First-principles data

Compound & Symmetry & System & Functional & Result \\
\hline
Cs2CeCl6 (cesium hexachlorocerate(IV)) & P-3m1 & - & r2SCAN+rVV10 and r2SCAN & strongest Raman line 291 cm-1; strongest Raman line percent of area 42; strongest Raman line efficiency 580 ×10⁻⁹ per cm per sr; total Raman efficiency 1400 ×10⁻⁹ per cm per sr; mean electronic permittivity 3.14 \\
Cu2Cr3HfSe8 & R-3m & 300 K & DFT (r2SCAN) & frequency below which heat is carried (50%) 32 cm-1; frequency below which heat is carried (90%) 97 cm-1 \\
orthorhombic strontium hafnate & Pnma & - & DFT (r2SCAN) & rms displacement at 298 K (Sr, a) 0.088 Å; rms displacement at 298 K (Sr, b) 0.084 Å; rms displacement at 298 K (Sr, c) 0.082 Å; rms displacement at 298 K (Hf, a) 0.054 Å; rms displacement at 298 K (Hf, b) 0.055 Å; rms displacement at 298 K (Hf, c) 0.054 Å \\
LiGaRh4O8 & F-43m & - & DFT (r2SCAN) & electronic permittivity 6.56; ionic permittivity 3.41; refractive index 2.56; birefringence 0.000; reflectance below the gap 0.192; electronic polarisability 23.6 Å³ per formula unit \\
layered LiRhO2 & - & p-type transport & r2SCAN with spin–orbit coupling & Seebeck coefficient at 300 K (doping 1e+18 per cm³) 799 μV/K; Seebeck coefficient at 300 K (doping 1e+19 per cm³) 600 μV/K; Seebeck coefficient at 300 K (doping 1e+20 per cm³) 402 μV/K; Seebeck coefficient at 300 K (doping 1e+21 per cm³) 210 μV/K \\
Mg2ZnTeO6 & R3 & conduction electrons & HSE06 with spin–orbit coupling & highest power factor over relaxation time (300 K) 2.5 ×10¹⁰ W/(m K² s); highest power factor over relaxation time (600 K) 6.9 ×10¹⁰ W/(m K² s); highest power factor over relaxation time (900 K) 12 ×10¹⁰ W/(m K² s) \\
MgNb2S4 & Pnnm & at 600 K & DFT (r2SCAN) & cubic forces at classical thermal displacements percent of harmonic 19; four phonon percent of heat carrying phonons scattering 6; tunnelling percent of conductivity 3 \\
YAg2Si2 & I4/mmm & - & DFT (r2SCAN) & superconducting temperature at other mu star (0.10) 0.00 K; superconducting temperature at other mu star (0.16) 0.00 K \\